Computed values

ordered In<sub>0.125</sub>Al<sub>0.875</sub>N [P3m1] / CHGNet 0.3.0 (machine-learned potential) / average volume per atom: 11.3 Å³/atom
Rb<sub>5</sub>MnGe<sub>8</sub> [R-3m] / DFT-PBE / ΔE<sub>f</sub>: -0.09 eV/atom
PbMg<sub>4</sub>SeTe<sub>4</sub> [R3m] / MACE-MPA-0 (machine-learned potential) (remark: without LO-TO splitting) / highest-frequency Γ mode without LO–TO splitting: 262 cm⁻¹
Ti<sub>3</sub>MoSi<sub>3</sub>Ge [Pmm2], +0.8% biaxial strain parallel to (100) / DFT (r2SCAN) / lattice parameter along the a axis: 3.510 Å / length of lattice vector b: 4.497 Å / cell length c: 7.558 Å / calculated density: 5.518 g/cm³ / mean nearest-neighbor separation: 2.564 Å / min. Mo–1NN distance: 2.579 Å